Simulation summary

Formula	Space group	observed	Functional	Remark	Transverse sound velocity v<sub>t</sub> of the polycrystalline aggregate [km/s]	Elastic Debye temperature θ<sub>D</sub> [K]
In2GaAl2P5	I-4m2	-	r2SCAN	-	3.439	404.0
Ti3ZnAlIn	I4/mmm	-	SevenNet-l3i5 (machine-learned potential)	-	2.452	320.1
PtRhWV	No. 47	-	PBEsol	-	3.245	445.0
ScYCa<sub>4</sub>Se<sub>6</sub>	No. 12	-	MACE-MPA-0 (machine-learned potential)	-	2.946	333.1
Pd<sub>2</sub>CoFe<sub>3</sub>	No. 123	-	r2SCAN	-	2.848	403.7
Cd<sub>6</sub>S<sub>5</sub>Se	No. 25	-	PBEsol	-	1.856	212.3
HgZnMgO<sub>3</sub>	No. 10	-	PBEsol	-	1.878	277.5
Ga3AlN2P2	Cmm2	-	HSE06	-	4.096	545.6
Sr2Pd2Au2SiGe3	C2	-	PET-OMat-S (machine-learned potential)	-	1.865	226.4
AuCaO<sub>2</sub>	No. 12	-	PBEsol	-	2.217	308.3
Mn<sub>3</sub>TaGe<sub>2</sub>C<sub>2</sub>	No. 156	-	PBEsol	-	3.154	464.5
rocksalt CsBr	No. 225	CsBr (CsCl structure, Pm-3m): Debye temperature = 149.5 K (from elastic constants, near 0 K); CsBr (CsCl type, Pm-3m): transverse speed of sound = 1.408 km/s (single crystal, 298 K, Hill average of single-crystal constants, ultrasonic pulse)	PBEsol	-	1.225	113.2
Pd<sub>8</sub>Co	No. 139	-	r2SCAN	-	2.319	317.2
PtTa	No. 63	-	HSE06	-	2.026	266.6
Mg<sub>2</sub>SiTe<sub>2</sub>Se<sub>2</sub>	No. 42	-	SevenNet-0 (machine-learned potential)	doubtful: it relaxed to a cell whose proportions differ from the given one's by over 8%	1.636	175.4
ordered ZnS<sub>0.75</sub>Te<sub>0.125</sub>Se<sub>0.125</sub>	No. 6	-	PBEsol	-	2.602	316.3
LaNaSeS	No. 12	-	PET-OMat-S (machine-learned potential)	-	2.212	242.9
Ni<sub>2</sub>FeMgC	No. 123	-	PBEsol	-	3.950	596.5
In<sub>4</sub>Cu<sub>2</sub>Fe	No. 139	-	PBEsol	not the ground state	2.078	266.2
CoGaK<sub>2</sub>O<sub>4</sub>	No. 6	-	PBEsol	-	2.243	288.3
Ca<sub>6</sub>Te<sub>2</sub>S<sub>3</sub>Se	No. 5	-	PBEsol	-	3.036	339.2
Hg<sub>3</sub>PClI<sub>2</sub>	No. 6	-	PBEsol	-	0.913	95.84
MnMoCr<sub>2</sub>	No. 166	-	PBEsol	doubtful	3.666	528.1
ZnHfS3	R-3c	-	HSE06	-	2.768	334.1